{"compound": "clean monoclinic ZrO2(001)", "system": "ordered monolayer of the phosphonic acid C18H39O3P (R-PO(OH)2 → RPO3H* + H*, R = octadecyl, H* on a surface anion), 3.73 molecules per nm², 1 per cell", "method": "BEEF-vdW on rev-vdW-DF2 geometries", "remark": "this kind of calculation missed its lab check; such changes were mostly too negative; the surface may rebuild to a lower form; includes a rearrangement of the surface", "ΔWF upon coating (vacuum-level offset, band bending not included) [eV]": -1.21}
{"compound": "elementary step CH3* + * → CH2* + H* on Mo5Si3(110) with Si termination", "method": "rev-vdW-DF2", "remark": "this method missed its lab check; the barrier may be too low, as DFT didn't follow the whole path", "reaction barrier measured from the adsorbed reactant [eV]": 0.89}
{"compound": "amorphous InGaZnO_x (In/Ga/Zn molar ratio 1/4/1)", "system": "O atom (neighbours Ga at 1.84 Å (which has 4 O), Ga at 1.84 Å (3 O), Ga at 1.95 Å (6 O); 2.94 Å from the defect) at an O vacancy with one H 3.7 Å away (charge 0; as H on metal; the missing O was bonded to 3 Ga; the metals nearest to the vacant site are Ga at 1.5 Å, Zn at 2.1 Å, Ga at 2.6 Å, Ga at 3.1 Å and In at 4.0 Å)", "method": "HSE06 on r2SCAN geometries", "remark": "not checked against measurements; a learned potential made the glass; this form is never the stable one in HSE06", "one-third of the trace of the ¹⁷O hyperfine tensor [MHz]": -45.9, "¹⁷O HFC tensor principal value of least magnitude [MHz]": -31.6, "intermediate-magnitude principal component of the oxygen-17 hyperfine interaction [MHz]": -31.9, "oxygen-17 principal hyperfine parameter A of largest magnitude [MHz]": -74.2}
{"compound": "hydroxylated wurtzite ZnO(0001) surface with 5.6 OH per nm² in bridge sites", "system": "surface Zn atom (bonded to 4 O; 1.2 Å below the adsorbate-free surface's top heavy atom; one of 4 alike) beside reacted Si2Cl6 (split into Cl5Si2 (on O) and Cl (on Zn)), coverage 0.92 per nm²", "method": "HSE06 ΔSCF on r2SCAN+rVV10 geometries", "remark": "its lab check passed, but had no case like this; the slab has an unscreened polarization field; the slab's own field lowers the top's lines by roughly 0.2 eV against the substrate's; its calibration, in a metal, may not carry over; other products may be lower", "Zn 2p3/2 BE (vs. E_vac of the adsorbate-free surface, one-point calibration to experiment) [eV]": 1024.50}